DFT results

| Formula | Symmetry | Case | Theory | Remark | Result |
|---|---|---|---|---|---|
| Co3Fe4 | I4/mmm, No. 139 | (100) slab, d_slab = 4.2 Å | HSE06 hybrid DFT | doubtful: the cells may be in different spin or electronic states, so their differences needn't come from the stated change | work function Φ 3.71 eV |
| AgRh2Si | P4/mmm, No. 123 | - | DFT (PBEsol) | - | density of electronic states g(E) within roughly 0.4 eV on either side of the Fermi level 0.486 states/eV per atom |
| AuTa8 | I4/mmm, No. 139 | (110) slab, d_slab = 6.8 Å | HSE06 hybrid DFT | - | theoretical electronic band gap 0.00 eV |
| CSi5 | Cmc21, No. 36 | - | HSE06 hybrid DFT | doubtful: the average over energy may be far from the value at the Fermi level itself, and can even change the other way | density of electronic states g(E) within roughly 0.4 eV on either side of the Fermi level 0.035 states/eV per atom |
| AgGe3Sr | I4mm, No. 107 | (100) slab, d_slab = 9.1 Å | MS-B86bl | doubtful | density of electronic states g(E) within roughly 0.2 eV on either side of the Fermi level 0.268 states/eV per atom |
| Ge4Pd5Pt4 | I4/m, No. 87 | (101) slab, d_slab = 3.7 Å | HISS | - | work function Φ 4.79 eV |
| Se8TaZr3 | - | neutral Zr vacancy defect (site 2 of 2) in a sheet, 36 atoms per supercell | r2SCAN+D3(BJ) | - | density of electronic states g(E) within roughly 0.4 eV on either side of the Fermi level 0.297 states/eV per atom |
| BaF12V2 | P1, No. 1 | two-dimensional (2D) nanosheet, 1-layer | rVV10 | - | EA 7.07 eV |
| ClNaO2 | C2/c, No. 15 | (100) slab, d_slab = 11.6 Å | r2SCAN meta-GGA | - | ionisation energy 5.51 eV |
| W3ReSe8 | Imm2 | - | r2SCAN+rVV10 | - | a 3.281 Å; b 26.32 Å; c-axis length 5.724 Å |
| CdS2TeZn2 | P3m1, No. 156 | - | SevenNet-l3i5 (machine-learned potential) | without LO-TO splitting | highest-frequency Γ mode without LO–TO splitting 288 cm-1 |
| La2IrRhB2N2 | P-4m2 | (001) surface, 7.5 Å film | rev-vdW-DF2 | doubtful: it includes the strain energy of another functional's geometry | surface energy σ 1.19 J/m² |
| AgCo3Nb2 | Ama2, No. 40 | (010) slab, d_slab = 12.4 Å | vdW-DF-cx | - | work function Φ 3.69 eV |
| As3In5NSb | R3m, No. 160 | (11-20) slab, d_slab = 8.4 Å | r2SCAN meta-GGA | - | mean nearest-neighbor separation 2.499 Å; vertical distance between the film's topmost and bottommost nuclei 7.867 Å; minimum interatomic distance 2.088 Å |
| LaAlGe | - | (110) film, about 8 Å thick, with Ga for the outermost Al | DFT (PBEsol) | - | mean nearest-neighbor separation 2.676 Å; separation of the outermost nuclei along the surface normal 6.008 Å; dNN between a substituted site and the rest of the film 2.508 Å |
| BeTe2Zn | Cm, No. 8 | - | DFT-LDA | doubtful | electron effective mass 0.28 m_0 |